Calculated properties

Task: estimate the PBEsol+DMFT result for the (001) surface of TiTaB3 (Cmcm) (9.2 Å film).
Answer: max. long-lived d moment (PM state) 0.101 μB, maximum short-time (τ = 0) d-shell moment 1.547 μB and mass enhancement m*/m 1.044

Task: estimate the HSE12s result for Na6P2SbSe7 (R3m, #160) (widely separated impurity pair).
Answer: computed maximum bandgap in the neighbourhood of the Fermi energy 0.707 eV, computed E_LUMO − E_HOMO 0.098 eV, M_tot per cell 2 μB and maximum spin magnetic moment on a single atom 0.442 μB

Task: estimate the DFT-LDA result for a (010) slab of Ti5V3C2N2 (Cm, #8) (6.8 Å thick layer).
Answer: electron work function 3.1 eV

Q: What does DFT (PBEsol) give for a (10-10) slab of CaCuSn (P-62m, #189) (12.7 Å thick layer)?
A: The electron work function is 3.1 eV.

Q: What does PET-OMat-S (machine-learned potential) give for Pb(Ag) in Ag3Te (Pm-3m, #221) (1-in-24 replacement)?
A: The substitution energy is 0.3 eV.

Task: estimate the r2SCAN meta-GGA result for a (10-10) slab of Co3PtNi3 (P6_3/m, #176) (11.5 Å thick layer).
Answer: mean nearest-neighbour distance 2.429 Å, slab thickness d between the centres of the outermost atoms 10.78 Å and shortest interatomic distance 2.352 Å

Task: estimate the DFT (PBEsol) result for YSc3BiTe3 (Amm2, #38).
Answer: enthalpy of formation -1.1 eV/atom

Task: estimate the DFT (PBEsol) result for Si substituting for Ga in TaV2Ga (P4/mmm) (1 in 8).
Answer: substitution energy -0.7 eV

Q: What does PET-OMAD-S (machine-learned potential) give for Nb4GaC2P (P-6m2, #187)?
A: The c44 is 147.8 GPa, the ν_VRH is 0.258, the longitudinal acoustic velocity (polycrystalline average) is 6.620 km s⁻¹, the speed of sound (shear waves, polycrystal) is 3.780 km s⁻¹ and the Debye temperature from elastic wave velocities is 521.0 K.

Task: estimate the DFT (PBEsol) result for a (100) slab of MgBeSn2As4 (I-4, #82) (14.4 Å thick layer).
Answer: EA 3.8 eV

Q: What does DFT (PBEsol) give for a (110) slab of Ga2GeS (I-42d, #122) (4.0 Å thick layer)?
A: The ionization potential (IP) is 5.2 eV.

Task: estimate the HISS+SOC result for a (001) slab of CsAu2F7 (C2/c, #15) (6.3 Å thick layer).
Answer: EA 4.6 eV

Q: What does DFT (PBEsol) give for a (0001) slab of IrCo (R-3m, #166) (8.3 Å thick layer)?
A: The magnetic moment per atom is 1.0 μB per atom.

Q: What does DFT-LDA give for a (010) slab of AcHO2 (P2_1/m, #11) (12.2 Å thick layer)?
A: The computed minimum direct band gap is 2.793 eV.

Task: estimate the r2SCAN+D3(BJ) result for neutral V(S) (site 1 of 3) in Hf3Ta2S3Se7 (P3m1, #156) (relative to the pure elements, supercell of 45 atoms).
Answer: defect formation enthalpy ΔH_f 3.2 eV

Task: estimate the mBEEF result for a (001)-oriented film of SrIr4Ga2Ge4 (roughly 9 angstroms thick, using the ordered phase's crystallographic axes, outermost germanium atoms replaced by silicon).
Answer: electron work function 4.9 eV

Task: estimate the HSE12s result for a (110) slab of ordered Cd0.5Zn0.5S (I-42d, #122) (6.0 Å thick layer).
Answer: computed band gap 3.2 eV

Task: estimate the DFT-LDA result for a (010) slab of ordered Sn0.25Ge0.75 (Imm2, #44) (20.5 Å film with H-terminated surfaces).
Answer: D(E) averaged from about 0.2 eV below to about 0.2 eV above E_F 0.038 states/eV per atom

Task: estimate the r2SCAN meta-GGA result for neutral Sn(Nb) in TiNb2Sn (P4_2/mmc, #131) (relative to the pure elements, supercell of 32 atoms).
Answer: defect formation enthalpy ΔH_f 0.2 eV

Task: estimate the HSE06 hybrid DFT result for neutral N(i) in cubic Laves phase LaAl2 (cell size N_atoms = 24).
Answer: D(E) averaged from about 0.4 eV below to about 0.4 eV above E_F 0.434 states/eV per atom

Task: estimate the r2SCAN+D4 result for a (100) slab of BaSrCdAs2 (Cmc2_1, #36) (9.0 Å thick layer).
Answer: EA 2.8 eV

Q: What does rev-vdW-DF2 give for PuOI (P4/nmm)?
A: The lattice parameter along the a axis is 3.980 Å, the c-axis lattice parameter is 9.091 Å, the volumetric mass density is 8.922 g/cm³, the mean nearest-neighbour distance is 2.657 Å and the mean interlayer spacing ⟨d⟩ is 9.091 Å.
Measurements on it find a = 4.042, c = 9.169 Å (PbFCl type) and a density of 8.46 g/cm³ (tetragonal, PbFCl type).

Task: estimate the MACE-MPA-0 (machine-learned potential) result for a (110) slab of Zr3GaN (Cmcm, #63) (12.9 Å thick layer).
Answer: specific surface energy 1.9 J m-2

Task: estimate the HSE06 hybrid DFT result for Cu(Ga) in GaAl5 (P-6m2, #187) (1-in-4 replacement) (remark: doubtful).
Answer: D(E) averaged from about 0.4 eV below to about 0.4 eV above E_F 0.310 states/eV per atom